Compound; Symmetry; Theory; Electron effective mass averaged in the layer plane from r2SCAN [m₀]
3R-zirconium dichloride; -; derived from a calculation of effective masses (r²SCAN on HSE06+D3's structure, without spin-orbit coupling); 0.75
Br1 In1 Sb2 Se4; C2/m, monoclinic; derived from a calculation of effective masses (r²SCAN on HSE06+D3's structure, without spin-orbit coupling); 0.26
indium selenide chloride; Pmmn, orthorhombic; derived from a calculation of effective masses (r²SCAN on HSE06+D3's structure, without spin-orbit coupling); 0.41
Zn5Zr2Se4Cl10; P2; derived from a calculation of effective masses (r²SCAN on HSE06+D3's structure, without spin-orbit coupling); 2.69
CaSnI4; Pmm2; DFT (r2SCAN); 0.19
indium selenoiodide; R3m, rhombohedral; derived from a calculation of effective masses (r²SCAN on HSE06+D3's structure, without spin-orbit coupling); 0.16
Br1 Ga1 Se1; P3m1, trigonal; derived from a calculation of effective masses (r²SCAN on HSE06+D3's structure, without spin-orbit coupling); 0.16
HfNI; Pmmn; derived from a calculation of effective masses (r²SCAN on HSE06+D3's structure, without spin-orbit coupling); 0.30